DFT results

Formula	Space group	Case	Method	Remark	Result
baddeleyite (zirconia)	-	Cd replacing Zr, total magnetic moment 1 μB for q = +1 and 0 μB for q = 0	HISS	the same atoms are lower as another defect	configuration coordinate displacement ΔQ for the +1/0 transition 2.79 amu^½ Å; largest shift in atomic position between the relaxed +1 and 0 charge states 0.18 Å
4H-silicon carbide	No. 186	Mg replacing Si adjacent to a C interstitial, Si_k site, net magnetic moment 0 μB when the charge is 0 and 1 μB when it is -1	HISS	-	configuration coordinate displacement ΔQ for the 0/-1 transition 2.43 amu^½ Å; largest shift in atomic position between the relaxed 0 and -1 charge states 0.51 Å
cubic yttrium oxide	No. 206	Sb replacing Y, 6-fold O-coordinated Y site, mean distance 2.28 Å, total magnetic moment 1 μB for q = -3 and 0 μB for q = -4	HISS	it has rearranged away from the named sites; one charge is never the lowest (negative U); the same atoms are lower as another defect	configuration coordinate displacement ΔQ for the -3/-4 transition 3.10 amu^½ Å; largest shift in atomic position between the relaxed -3 and -4 charge states 0.22 Å
rutile SnO2	P42/mnm	Os on Sn's site, net spin 1 μB at charge +3 and 0 μB at charge +2	HISS	-	configuration coordinate displacement ΔQ for the +3/+2 transition 2.20 amu^½ Å; largest shift in atomic position between the relaxed +3 and +2 charge states 0.09 Å
diamond cubic silicon	No. 227	C in an interstitial position adjacent to F in an interstitial position, total magnetic moment 1 μB for q = 0 and 0 μB for q = -1	HSE06	-	configuration coordinate displacement ΔQ for the 0/-1 transition 0.83 amu^½ Å; largest shift in atomic position between the relaxed 0 and -1 charge states 0.06 Å
sapphire (alumina)	-	As replacing O, total magnetic moment 0 μB for q = +1 and 1 μB for q = 0	r2SCAN	-	configuration coordinate displacement ΔQ for the +1/0 transition 6.53 amu^½ Å; largest shift in atomic position between the relaxed +1 and 0 charge states 0.67 Å
InGaZnO4	P2/m	Mg on Zn's site next to a vacancy of In, with its cations ordered, on the In site with 6 O neighbours at a mean 2.19 Å, net spin 2 μB at charge -1 and 1 μB at charge -2	HSE06	the same atoms are lower as another defect	configuration coordinate displacement ΔQ for the -1/-2 transition 2.94 amu^½ Å; largest shift in atomic position between the relaxed -1 and -2 charge states 0.19 Å
2H-WSe2	P63/mmc	vacancy of W, net spin 2 μB at charge -2 and 1 μB at charge -3	HISS	the spin is unsure; an unsure charge correction	configuration coordinate displacement ΔQ for the -2/-3 transition 2.07 amu^½ Å; largest shift in atomic position between the relaxed -2 and -3 charge states 0.06 Å
monoclinic gallium oxide	-	Co replacing Ga, 6-fold O-coordinated Ga site, mean distance 2.00 Å, total magnetic moment 1 μB for q = +1 and 0 μB for q = 0	HSE06	the spin is unsure	configuration coordinate displacement ΔQ for the +1/0 transition 1.09 amu^½ Å; largest shift in atomic position between the relaxed +1 and 0 charge states 0.06 Å
w-aluminum nitride	-	Os replacing Al, total magnetic moment 3 μB for q = -2 and 2 μB for q = -3	HISS	-	configuration coordinate displacement ΔQ for the -2/-3 transition 3.93 amu^½ Å; largest shift in atomic position between the relaxed -2 and -3 charge states 0.26 Å
wurtzite zinc oxide	-	N replacing O adjacent to a vacant Zn site, total spin moment of 2 μB in the +1 charge state and 1 μB in the 0 charge state, with a metastable structure in the +1 charge state	HSE06	one charge is never the lowest (negative U)	configuration coordinate displacement ΔQ for the +1/0 transition 3.52 amu^½ Å; largest shift in atomic position between the relaxed +1 and 0 charge states 0.23 Å
HfZrO₄ (HZO)	No. 7	N replacing O, O site, CN = 2 Hf + 2 Zr, ⟨d⟩ = 2.19 Å, M = 1 μB (q = +4) and 0 μB (q = +3)	HSE06	it has rearranged away from the named sites; one charge is never the lowest (negative U)	configuration coordinate displacement ΔQ for the +4/+3 transition 3.08 amu^½ Å; largest shift in atomic position between the relaxed +4 and +3 charge states 0.17 Å